Calculated properties

Calculations on the surface reaction NH₃* + O* → NH₂* + OH* on the Si-terminated Mo₅Si₃(110) surface with harmonic transition-state theory on optB88-vdW//rev-vdW-DF2 (remark: the same calculation in rev-vdW-DF2 missed its lab check on barriers; the barrier may be too low, as DFT didn't follow the whole path) yield a base-10 logarithm of the per-site forward rate constant in s⁻¹ at 200 °C and unit coverages of 3.3, a base-10 logarithm of the per-site forward rate constant in s⁻¹ at 300 °C and unit coverages of 4.8, a base-10 logarithm of the per-site forward rate constant in s⁻¹ at 400 °C and unit coverages of 5.8 and a log10 of the reverse rate coefficient in s⁻¹ per surface site at 300 °C, for unit coverages of the reacting species of 4.2.
With rev-vdW-DF2, we obtain for N₂O* → NO* + N* on Mo(110) already carrying 8.9 × 10¹⁴ Cl adatoms/cm² (surface cell area 1.12 nm²) (remark: this method missed its lab check on clean surfaces' barriers; the layer rearranges into a higher form than its reference, and a lower one may exist) a reverse barrier referenced to the products adsorbed separately of 2.01 eV and a transition-state energy relative to the gas-phase reactant of -0.60 eV.
Calculations on a pair made of a substitutional Al atom and a substitutional Mg atom in cubic diamond (carbon) (charge 0, spin 1/2, about Cs symmetry, nucleus: C with 4 C at 1.50 to 1.56 Å, 1.5 Å from the atom with the most spin, mean of 2 alike) with HSE06 yield a principal ¹³C hyperfine coupling constant of smallest magnitude of -3.11 MHz, an A(¹³C) principal value (second largest in magnitude) of -7.34 MHz, a ¹³C hyperfine principal value Azz (largest in magnitude) of -7.87 MHz and a part of the ¹³C hyperfine constant a_iso due to core-electron spin polarization of -0.16 MHz.
Calculations on the reaction Ni(CO)4* → Ni(CO)3* + CO* on Ni-terminated δ-Ni2Si(100) (axes b < a < c) precovered with 7.6 H per nm² (surface cell area 1.05 nm²) with RPBE//rev-vdW-DF2 (remark: the barrier may be too high, as the path starts above the reactants' lowest state; the layer rearranges into a higher form than its reference, and a lower one may exist) yield a transition-state energy relative to the gas-phase reactant of -0.14 eV.
Calculations on one Se atom on free-standing monolayer 1H-WS₂ lacking two S atoms, one from each face and as near each other as possible with r2SCAN+rVV10 (remark: r2SCAN+rVV10 missed the one such barrier measured; bonds of the sheet break open; assumes that the spin changes freely) yield a through-sheet diffusion barrier measured from the landing position of 4.31 eV.
With harmonic transition-state theory on rev-vdW-DF2, we obtain for Al(CH₃)₂Cl* → Al(CH₃)Cl* + CH₃* on F-precovered, Al-terminated Al₃Ta(110) (15.1 F/nm²) (surface cell area 1.4 nm²) (remark: this method missed its lab check on clean surfaces' barriers; the surface itself rearranges; the layer rearranges into a lower form than its reference; the layer has a lower arrangement that the search missed; the saddle has no imaginary mode on a rigid slab; counts from the reactant's rearranged layer; the search may have missed a lower arrangement of the layer; may include a further rebuilding of the surface; may be too fast, as any rise to the separated fragments isn't counted) a base-10 logarithm of the forward reaction rate constant in s⁻¹ at 200 °C of -9.7, a base-10 logarithm of the forward reaction rate constant in s⁻¹ at 300 °C of -6.0 and a base-10 logarithm of the forward reaction rate constant in s⁻¹ at 400 °C of -3.4.
Calculations on Ni migration by the vacancy mechanism in ZrC [Fm-3m] (on C's site, paired with a vacancy of C) with PBEsol on r2SCAN geometries (remark: not checked against measurements) yield a solute–vacancy binding enthalpy at 0 K (positive when the pair is bound) of 0.17 eV.
Calculations on Y on Zr's site in ZrSiO4 [I41/amd] (charge 0, spin 1/2, about C1 symmetry, nucleus: Y with 8 O at 2.22 to 2.39 Å, part of the defect, 4.83 Å from the atom with the most spin) with PBEsol on HSE06 geometries (remark: the defect's images may have set the spin's place) yield a ∫(ρ↑ − ρ↓) dV over the atom's Voronoi cell of 0.002 electrons.
Calculations on Ni on Al's site in wurtzite AlN [P63mc] (charge -1, spin 1, about Cs symmetry, nucleus: Ni with 4 N at 2.01 to 2.03 Å, part of the defect and with the most spin) with HSE06 (remark: not checked against measurements) yield a CQ(⁶¹Ni) of -32.1 MHz and an asymmetry parameter η of 0.67.
Calculations on a (001)-oriented BaTiO₃/BaSnO₃ perovskite superlattice (2 and 2 cation planes in turn, stress-free, space group Amm2, pseudocubic axes a ≤ b, single domain at 0 K and fixed strain) with r2SCAN+rVV10 with PBEsol's Born charges and ε∞ (remark: this method missed its lab check) yield a relative permittivity perpendicular to the layers, evaluated between ±1 MV/cm of 28.3, a polarization change ΔP⊥ under 1 MV/cm applied normal to the layers of 2.42 μC/cm2 and an out-of-plane ESD at 1 MV/cm of 1.21 J/cm³.
With ωB97M-V/C-PCM//B3LYP-D4, we obtain for the aqueous-phase reaction of H₃PO₄, aided by H₃O⁺, with the silicon nitride model compound Si(NH₂)(OH)₂-NHSiH₃ to break the Si–N bond (associative reaction path, 1 M etchant as a preformed complex, 3 added explicit waters) (remark: this method missed its lab check) a complexation free energy at 25 °C (reactant complex minus separated reactants) of -33.8 kJ/mol, a ΔG_TS1 relative to the sum of the isolated reactants (Si–O bond making, T = 25 °C) of -19.1 kJ/mol, a G(first intermediate, adduct) − G(separated reactants) at 25 °C of -36.1 kJ/mol, a relative free energy of the second transition structure (H transfer) at 25 °C, with the sum of the isolated reactants set to zero of -16.5 kJ/mol, a G_rel of intermediate 2 (adduct, 25 °C, reference: reactants at infinite separation) of -54.1 kJ/mol and a Gibbs free energy change from the isolated reactants to transition state 3 (silicon–nitrogen bond scission) at 25 °C of -36.8 kJ/mol.
Calculations on Al on Ge's site next to N on O's site in alpha-quartz GeO2 [P3121] (charge 0, spin 1, about C1 symmetry) with r2SCAN on HSE06 geometries (remark: such values missed their lab check; not corrected for spin contamination) yield a spin-spin contribution to the zero-field splitting D of 51545 MHz and a spin-spin ZFS parameter abs(ESS) of 152 MHz.
With HSE06, we obtain for P on Si's site next to Ti on Si's site in 4H-SiC [P63mc] (in its lowest form at each charge) (remark: not checked against measurements) a defect relaxation volume for q = 0 of 4.5 Å^3, a rate of change of formation energy with (001) in-plane biaxial tensile strain at charge 0 of -175 meV/%, a strain sensitivity of the defect formation energy under [100] uniaxial tensile stress, signed minimum over orientations (q = 0) of -103 meV/% and a strain derivative of the defect formation energy for uniaxial stress along [100] (tensile strain positive), charge state 0, maximum over defect orientations of -48 meV/%.
Calculations on the reaction Al-O + H2 → Al-H + H-O of one molecule with one Al-O bond in amorphous Zr2Al2O7 (at one 1.81 Å bond picked for a low transition state, with the attacked Al bonded to 5 O, and the leaving O to 1 Al and 2 Zr at angles of 101° and 125° to the bond) with r2SCAN+rVV10 (remark: a learned potential made the glass) yield a calculated Γ-point band gap of the cell before the molecule is introduced of 3.92 eV and a calculated Eg (supercell, Γ, pre-reaction complex) of 3.91 eV.
Calculations on the gas-phase formation of TiH₂(CH₃)Cl and HCl from TiH(CH₃)Cl₂ and H₂ by protonolysis with PW6B95-D3(BJ)//ωB97X-D3(BJ) (remark: the same calculation in ωB97M-V missed its lab check on transition metals' reaction enthalpies) yield a H(products) − H(reactants) at 298 K of 197.9 kJ/mol.
Calculations on a Zn atom (bonded to 4 O at 1.88 to 2.32 Å) in amorphous In-Ga-Zn oxide (In:Ga:Zn = 1:1:2) (defect-free, quenched sample 7) with LAK on r2SCAN geometries (remark: such values missed their lab check; a learned potential made the glass) yield a ⁶⁷Zn quadrupole coupling constant (C_Q) of 34.6 MHz.
Calculations on non-crystalline Ru₂₄Ta₃₆C₄₀ (prepared by melt quenching, static atoms) with r2SCAN + Kubo-Greenwood on PBEsol geometries (remark: this method missed its lab check on glasses; some light atoms bonded to each other; one sample is partly crystalline; a learned potential made the glass) yield a zero-temperature resistivity of 213 μΩ-cm.
Calculations on an ordered monolayer of the alkyne C14H26 (R-C≡CH → RCC* + ½ H2, R = dodecyl) on pristine (111) facet of Ni with r2SCAN+rVV10 on rev-vdW-DF2 geometries (remark: not checked against measurements; a small difference, which magnifies errors) yield a differential reaction energy per molecule from 3.85 to 4.81 molecules/nm² (negative = favorable) of -3.1 eV and a differential reaction energy per molecule from 4.81 to 5.50 molecules/nm² (negative = favorable) of -3.0 eV.
With DD-PBE0 on HSE06 geometries, we obtain for Au on Ga's site in zinc-blende GaAs [F-43m] (charge 0, spin 1, about C3v symmetry, nucleus: As with 3 Ga at 2.42 to 2.43 Å and 1 Au at 2.47 Å, 2.47 Å from the atom with the most spin) (remark: the ground state is unsure; sensitive to the k-mesh) a ∫(ρ↑ − ρ↓) dV over the atom's Voronoi cell of 0.033 electrons.
Calculations on N_O point defect close to the interface of amorphous HfO₂ on amorphous InGa₃Zn₂O₈ (interface 1, depth 5.5 Å into a-HfO₂, 4 hafnium neighbors) with HSE06 (remark: one site in one model; this method missed its lab check) yield an isotropic HFCC (14N) of the atom with the largest spin population, charge state 0 of 21.2 MHz.
With DD-RSH-CAM, we obtain for a Sn-for-As substitution in Al₂SbAs [No. 115] (atomically ordered alloy) (remark: this method missed its lab check on levels) a ZPL of the conduction-band-to-defect transition (initial charge state 0) of 1.03 eV, a lattice reorganization energy λ (e⁻ capture, initial q = 0) of 0.23 eV, a mean energy of the phonons coupled to electron capture by a center of charge 0 of 33 meV, a S (Huang–Rhys, lower bound) for e⁻ capture at q = 0 of 7.0, a classical electron capture barrier for charge state 0 of 0.69 eV and an Eem (radiative e⁻ capture, initial charge 0) of 0.80 eV.
With PBEsol, we obtain for adsorbed atomic Cl on the (111) surface of Rh [Fm-3m] (unreconstructed, with the B step (close-packed, with a triangular microfacet), on the vicinal (332) surface with terraces 12.3 Å wide, one Cl per 8.0 Å of step, with Cl in the terrace's middle, in an fcc hollow, bonded to 3 Rh of the terrace) (remark: converged only to about 0.04 eV) a work function change relative to the clean surface of -0.03 eV.
With r2SCAN, we obtain for an In atom (bonded to 6 O; 3.76 Å from the defect) at an O vacancy (charge +2; the missing O was bonded to 3 In; nearest metals In at 2.1 Å, In at 2.1 Å, In at 2.7 Å, Zn at 3.0 Å and In at 3.8 Å) in amorphous In-Zn oxide (In:Zn = 5:1) (remark: such values missed their lab check, which had only other elements; a learned potential made the glass) a nuclear quadrupole interaction constant C_Q(¹¹⁵In) of 340 MHz and an electric field gradient asymmetry parameter of 0.75.
With r2SCAN, we obtain for a regular silicon-silicon bond near the interface of SiO₂ on Si₀.₇₅Ge₀.₂₅(001) biaxially strained to match silicon (1.6 Å into the Si0.75Ge0.25 from interface 1, total charge 0, reaction: Si-Si + H2S → Si-SH + H-Si) (remark: one path at one site in one model; an end point may not be fully relaxed; more than one step, with one saddle converged; the products have a lower arrangement; not checked against measurements) an energy of the transition state relative to the final state of 0.98 eV.